ZnSe₂O₅ (zinc diselenite) (space group Pbcn)
functional: r²SCAN+rVV10
magnetization M: 0.0 μB per atom

VO₂(OH) (metavanadic acid) (space group P2₁/c), (101) facet
functional: r²SCAN+U+rVV10
surface energy σ: 0.5 J/m²

Fe₃Pt intermetallic (space group Pm3̄n), (100) facet
functional: r²SCAN+rVV10
surface energy σ: 2.5 J/m²

Ba2LuScH2O4 (space group P3121)
functional: PBEsol, at the ground state's structure
estimated depth of the Ce³⁺ 5d level below the conduction band edge: 0.67 eV

Cs2SrMgF6 (space group Pm-3m)
functional: r²SCAN+rVV10
magnetization M: 0.0 μB per atom

Mg7GeV15O31(OH) (space group P1)
functional: r²SCAN+U
remark: the magnetic order is undecided
maximum local magnetic moment: 1.54 μB
μ_0M_s: 0.12 T
min(E_non-FM) − E_FM: -20 meV per magnetic atom

MoReB2 (space group I41md), (112) surface
functional: r2SCAN
surface energy σ: 1.8 J/m²

Ni₉Pt intermetallic (space group P2/m)
functional: r2SCAN
remark: the magnetic order is undecided
maximum local magnetic moment: 0.92 μB
μ_0M_s: 0.74 T
magnitude of the spin polarisation of the Fermi-level density of states: 73 %
min(E_non-FM) − E_FM: 0.0 meV per magnetic atom